First-principles data

compound; case; theory; ²⁵Mg NQCC [MHz]; Voronoi atomic spin population ρ [electrons]
MgO; (Na_{Mg} + N_{O}) complex, charge -1, spin 1/2, about C4v symmetry, nucleus: Mg with 5 O at 2.09 to 2.14 Å and 1 N at 2.12 Å, 2.12 Å from the atom with the most spin, mean of 4 alike; DD-PBE0 on HSE06 geometries; -5.40; -0.002